Task: estimate the HSE result for an O vacancy with added 2 F near the interface of amorphous HfO2 on amorphous InGaZnO4 (0.0 Å into the amorphous HfO2 from interface 1) (remark: one site in one model; includes a wider rearrangement of the stack; not checked against measurements).
Answer: binding energy (positive if bound) relative to 2 free F atoms (charge +1 before and after) 7.98 eV and binding energy (positive if bound) relative to 2 free F atoms (charge 0 before and after) 9.22 eV

Q: What does r²SCAN give for V_O–2F complex near the interface of a-SiO$_{2}$ on a-InGaZnO$_{4}$ (at a depth of 2.2 Å in amorphous InGaZnO$_{4}$ from interface 1) (remark: one site in one model; a lower structure may be missing; not checked against measurements)?
A: The binding energy (positive if bound) relative to 2 free F atoms (Fermi level at the VBM of amorphous InGaZnO4) is 6.59 eV, the binding energy (positive if bound) relative to 2 free F atoms (Fermi level at mid-gap of amorphous InGaZnO4) is 8.10 eV and the binding energy (positive if bound) relative to 2 free F atoms (Fermi level at the CBM of amorphous InGaZnO4) is 9.61 eV.

Q: What does HSE give for V_O–2F complex near the interface of a-HfO$_{2}$ on a-In$_{2}$O$_{3}$ (at a depth of 2.0 Å in amorphous HfO$_{2}$ from interface 1) (remark: one site in one model; a lower structure may be missing; not checked against measurements)?
A: The binding energy (positive if bound) relative to 2 free F atoms (Fermi level at the VBM of amorphous In2O3) is 5.14 eV, the binding energy (positive if bound) relative to 2 free F atoms (Fermi level at mid-gap of amorphous In2O3) is 6.30 eV and the binding energy (positive if bound) relative to 2 free F atoms (Fermi level at the CBM of amorphous In2O3) is 8.33 eV.

Task: estimate the HISS result for an O vacancy with added 2 F near the interface of amorphous HfO2 on amorphous InGaZn4O7 (0.6 Å into the amorphous InGaZn4O7 from interface 1) (remark: one site in one model; a nearby site is lower; a lower state of another sort isn't counted; includes a wider rearrangement of the stack; a lower structure may be missing; not checked against measurements).
Answer: binding energy (positive if bound) relative to 2 free F atoms (Fermi level at the VBM of amorphous InGaZn4O7) 3.28 eV, binding energy (positive if bound) relative to 2 free F atoms (Fermi level at mid-gap of amorphous InGaZn4O7) 6.68 eV and binding energy (positive if bound) relative to 2 free F atoms (Fermi level at the CBM of amorphous InGaZn4O7) 10.07 eV

Q: What does HISS give for V_O–2F complex near the interface of a-Al$_{2}$O$_{3}$ on a-InGaZnO$_{4}$ (at a depth of 2.4 Å in amorphous InGaZnO$_{4}$ from interface 1) (remark: one site in one model; a nearby site is lower; a lower state of another sort isn't counted; a lower structure may be missing; not checked against measurements)?
A: The binding energy (positive if bound) relative to 2 free F atoms (Fermi level at the VBM of amorphous InGaZnO4) is 3.97 eV and the binding energy (positive if bound) relative to 2 free F atoms (Fermi level at mid-gap of amorphous InGaZnO4) is 7.53 eV.

Q: What does HSE give for V_O–2F complex near the interface of a-Al$_{2}$O$_{3}$ on a-InGaZn$_{4}$O$_{7}$ (at a depth of 5.2 Å in amorphous Al$_{2}$O$_{3}$ from interface 1) (remark: one site in one model; a nearby site is lower; a lower state of another sort isn't counted; includes a wider rearrangement of the stack; a lower structure may be missing; not checked against measurements)?
A: The binding energy (positive if bound) relative to 2 free F atoms (Fermi level at the VBM of amorphous InGaZn4O7) is 3.91 eV, the binding energy (positive if bound) relative to 2 free F atoms (Fermi level at mid-gap of amorphous InGaZn4O7) is 6.38 eV and the binding energy (positive if bound) relative to 2 free F atoms (Fermi level at the CBM of amorphous InGaZn4O7) is 8.86 eV.